{"formula": "Y3In3ZrSe8", "sg": "No. 166", "xc": "r2SCAN + SOC", "remark": "The undoped crystal's own electrons and holes change the coefficient by 10 μV/K or more up to 10¹⁸ per cm³ at 300 K, up to 10¹⁹ at 600 K and up to 10¹⁹ at 900 K, and the second set's often at heavier doping and lower temperature too. Those values hang on the gap, and on giving electrons and holes the same relaxation time. r2SCAN usually makes a gap too narrow. HSE06 gives these bands a gap of 0.48 eV", "intrinsic Saa(300 K) [uV/K]": -43}
{"formula": "Ni6GeTe2", "sg": "No. 107", "xc": "r2SCAN + SOC", "magnetocrystalline anisotropy coefficient [MJ/m³]": 0.0004, "magneto-crystalline anisotropy energy E_MCA [meV per magnetic atom]": 0.0002}
{"formula": "La3IrSn3", "sg": "No. 12", "case": "Mössbauer hyperfine parameters of 193Ir", "xc": "r²SCAN", "iridium quadrupole splitting Δ [mm/s]": 2.29, "EFG Vzz (Ir) [×10²¹ V/m²]": 14.8, "η of the EFG at Ir": 0.14}
{"formula": "barium hexafluoroiridate(IV)", "sg": "No. 148", "case": "Mössbauer hyperfine parameters of 193Ir", "xc": "r²SCAN", "iridium quadrupole splitting Δ [mm/s]": 7.05, "EFG Vzz (Ir) [×10²¹ V/m²]": 45.7, "η of the EFG at Ir": 0.00}
{"formula": "RhIrAsO6", "sg": "No. 163", "xc": "r²SCAN", "EFG Vzz (Rh) [×10²¹ V/m²]": -0.38, "EFG Vzz (Ir) [×10²¹ V/m²]": 12.7, "η of the EFG at Ir": 0.00, "magnitude of the Ir quadrupole coupling constant [MHz]": 250, "highest nuclear quadrupole resonance frequency of iridium [MHz]": 125}
{"formula": "Fe3Ir", "sg": "P63/mmc", "case": "193Ir Mössbauer spectrum", "xc": "r²SCAN", "iridium quadrupole splitting Δ [mm/s]": -0.74, "EFG Vzz (Ir) [×10²¹ V/m²]": -4.36, "η of the EFG at Ir": 0.79}
{"formula": "SiO2(001) (P41212) covered by NdTe(100)", "xc": "r2SCAN+rVV10", "interface dipole Δ [eV]": -0.23}
{"formula": "n = 2 Ruddlesden–Popper Sr3Ti2O7", "case": "Ti_i, in the growth regime where the defect forms most readily", "xc": "r2SCAN with HSE06 band edges", "remark": "further charges may be stable", "formation energy for EF in the middle of the band gap [eV]": -3.90}
{"formula": "Ti8Au2C3N3", "sg": "No. 164", "case": "Mössbauer hyperfine parameters of 197Au", "xc": "r²SCAN", "gold quadrupole splitting Δ [mm/s]": -3.61, "EFG Vzz (Au) [×10²¹ V/m²]": -34.1, "η of the EFG at Au": 0.00}
{"formula": "Mn2RuTe6", "sg": "P-31m", "xc": "r2SCAN + SOC", "magnetocrystalline anisotropy coefficient [MJ/m³]": -4.20, "magneto-crystalline anisotropy energy E_MCA [meV per magnetic atom]": -3.0}
{"formula": "CrAs2F", "sg": "P-1", "xc": "r²SCAN", "largest magnetic moment from the spin density integrated over an atomic sphere [Bohr magnetons]": 2.59}
{"formula": "BaHgF4", "sg": "No. 15", "xc": "r²SCAN", "EFG Vzz (Hg) [×10²¹ V/m²]": -30.9, "η of the EFG at Hg": 0.90}
{"formula": "Y3NiN", "sg": "Cmcm", "xc": "r²SCAN", "Fermi-level DOS projected onto Y 4d orbitals (per eV per Y atom)": 0.71, "Fermi-level DOS projected onto Ni 3d orbitals (per eV per Ni atom)": 0.28, "Fermi-level DOS projected onto N 2p orbitals (per eV per N atom)": 0.082}
{"formula": "Eu3Pt2", "sg": "No. 148", "xc": "r²SCAN", "EFG Vzz (Pt) [×10²¹ V/m²]": -13.8, "η of the EFG at Pt": 0.49}
{"formula": "Rb2NpS2Cl2", "sg": "No. 139", "xc": "r2SCAN+rVV10", "number of electrons in occupied 4p states per Rb atom": 6.0, "mean energy of the filled rubidium 4p states measured from the valence band edge [eV]": -10.47, "number of electrons in occupied 6d states per Np atom": 2.4, "number of electrons in occupied 5f states per Np atom": 3.9, "mean energy of the filled neptunium 5f states measured from the valence band edge [eV]": -0.87, "number of electrons in occupied 3p states per S atom": 4.6}
{"formula": "CaFeIrP2", "sg": "No. 119", "case": "Mössbauer hyperfine parameters of 193Ir", "xc": "r²SCAN", "iridium quadrupole splitting Δ [mm/s]": 1.16, "EFG Vzz (Ir) [×10²¹ V/m²]": 7.54, "η of the EFG at Ir": 0.01}